First-principles data

HfTaMnRu (P4mm) / DFT-r2SCAN / resistivity times mean free path along worst axis 30.8 ×10⁻¹⁶ Ω m²
BaCu9Si4 (#140) / DFT-r2SCAN / shear modulus 76.5 GPa / Young's modulus 192 GPa / Poisson ratio 0.25 / density 7.05 g/cm³ / hydrostatic bulk modulus 130 GPa / universal anisotropy index 0.06
LaFeZnAl2 (#123) / DFT-r2SCAN (remark: metallic, and in good metals electrons carry most of the heat) / bulk over shear modulus 1.51 / longitudinal sound speed 5.15 km/s / transverse sound speed 3.06 km/s / mean sound speed 3.39 km/s / Debye temperature 373 K / minimum lattice thermal conductivity 0.86 W/(m K)
Y3TiPd12 (#123) / DFT-r2SCAN / resistivity times mean free path along worst axis 24.7 ×10⁻¹⁶ Ω m²
Y2HfO5 (#63) / r2SCAN + SOC / valence spin splitting 0.00 meV / valence spin splitting coefficient α 0.00 eV Å / conduction spin splitting 0.00 meV / conduction spin splitting coefficient α 0.00 eV Å
C3H13CaO11P (#4) / r2SCAN+rVV10 / field gradient Vzz (Ca) 1.26 ×10²¹ V/m² / field gradient's asymmetry (Ca) 0.48 / quadrupole coupling size (Ca) 1.24 MHz / highest NQR line (Ca) 0.260 MHz / field gradient Vzz (P) -5.12 ×10²¹ V/m² / field gradient's asymmetry (P) 0.65
Na2Cu(CO3)(SO4) (#11) / DFT-r2SCAN / hole mass (along b) 0.76 m_e
Ta3PdAu (#107) / DFT-r2SCAN / plasma frequency 4.27 eV / rms Fermi velocity 4.74 ×10⁵ m/s / resistivity times mean free path 13.7 ×10⁻¹⁶ Ω m² / lowest plasma frequency 2.56 eV / highest plasma frequency 4.91 eV / resistivity times mean free path along best axis 10.5 ×10⁻¹⁶ Ω m²
C16H9NO2S (P-1) / r2SCAN+rVV10 / electrons per atom (filled shells, C 2p) 2.7 / band centre from the valence band top (filled shells, C 2p) -5.15 eV / electrons per atom (filled shells, H 1s) 0.7 / band centre from the valence band top (filled shells, H 1s) -5.92 eV / electrons per atom (filled shells, O 2p) 4.4 / band centre from the valence band top (filled shells, O 2p) -4.44 eV
SrFe(AsO4)2 (#12) / r2SCAN+U / nearest neighbours (As–O) 1.65 Å / nearest neighbours (Fe–O) 1.82 Å / nearest neighbours (Sr–O) 2.54 Å
C12H14Cl2N2OS (#2) / DFT-HSE06 / theoretical band gap 3.9 eV
La3Pd3Cu2 (#63) / DFT-r2SCAN / unscreened plasma energy of free electrons 2.32 eV / least unscreened plasma energy over polarisations 1.83 eV / lowest plasmon 10.02 eV / plasmonic quality −ε1/ε2 at 633 nm 0.22 / sunlight absorbed by an opaque piece 43 % / daylight through a 10 nm film 33 %
GdOF (#129) / DFT-HSE06 / theoretical band gap 6.4 eV
ScAu6Zn6 (#71) / DFT-r2SCAN / elastic constant (C44) 34.2 GPa / elastic constant (C55) 20.7 GPa / elastic constant (C66) 18.1 GPa
Pt6Cu5Sn (#71) / DFT-r2SCAN / mean Bader basin volume (Pt) 17.4 Å³ / mean Bader basin volume (Cu) 10.3 Å³ / mean Bader basin volume (Sn) 13.3 Å³
Ta3C2 (#164) / DFT-r2SCAN / mean Bader charge (Ta) 1.34 e / mean Bader charge (C) -2.01 e
ordered K0.5Na1.5PaS3 (#12) / DFT-r2SCAN / sizes of spin moments (with spin-orbit coupling, Pa) 0.80 μB
ordered Mg2Sn0.5Si0.5 (#123) / DFT-r2SCAN / bulk modulus 52 GPa
Pd5AuBi4 (#79) / DFT-r2SCAN / absorption of a small sphere in water (400 to 700 nm) 13 μm²/μm³ / absorption of a small sphere in water (700 to 1350 nm) 3.1 μm²/μm³
Tl2AgIrCl6 (#225) / DFT-HSE06 / theoretical least direct gap 2.19 eV / theoretical band gap with spin-orbit coupling 1.99 eV / theoretical least direct gap with spin-orbit coupling 1.99 eV
ordered Mg1.5Zn3.5Ga (#166) / DFT-r2SCAN (remark: metallic, and in good metals electrons carry most of the heat) / bulk over shear modulus 4.24 / longitudinal sound speed 4.06 km/s / transverse sound speed 1.72 km/s / mean sound speed 1.94 km/s / Debye temperature 227 K / minimum lattice thermal conductivity 0.64 W/(m K)
Sc2ZrRu3Si3 (#38) / DFT-r2SCAN / bulk modulus 178 GPa
TiPd6Sb (P4/mmm) / DFT-r2SCAN / electrons per atom (filled shells, Sb 5p) 3.2 / band centre from the Fermi level (filled shells, Sb 5p) -4.87 eV
SrSc(BO3)2 (#148) / DFT-r2SCAN / Curie temperature 65 K / mean field temperature 153 K / Curie Weiss temperature 153 K / magnon bandwidth 694 meV
BaAg2GeSe3S (Cm) / DFT-HSE06 / theoretical band gap 1.1 eV
Ag7Zn5Sn (Imm2) / DFT-r2SCAN / states at the Fermi level 0.27 per eV per atom
HfZr12In3 (#123) / DFT-r2SCAN / mean Bader charge (Hf) -0.28 e / mean Bader charge (Zr) 0.40 e / mean Bader charge (In) -1.49 e
Th3Ni3Sn4 (#220) / DFT-r2SCAN / mean Bader charge (Th) 1.61 e / mean Bader charge (Ni) -0.89 e / mean Bader charge (Sn) -0.54 e
CsSbO(OH)4 (#2) / DFT-r2SCAN / bulk modulus 27 GPa
La11Cu4Al9 (#65) / DFT-r2SCAN / electrons per atom (filled shells, Al 3p) 2.1 / band centre from the Fermi level (filled shells, Al 3p) -1.65 eV
Zr3Fe2Rh (#123) / DFT-r2SCAN / shear modulus 50.6 GPa / Young's modulus 134 GPa / Poisson ratio 0.32 / density 8.03 g/cm³ / hydrostatic bulk modulus 127 GPa / universal anisotropy index 0.52
Bi2Mo3O12 (C2/c) / DFT-r2SCAN / elastic constant (C44) 26.7 GPa / elastic constant (C55) 17.1 GPa / elastic constant (C66) 33.3 GPa / elastic constant (C15) -7.9 GPa / elastic constant (C25) -3.9 GPa / elastic constant (C35) -13.2 GPa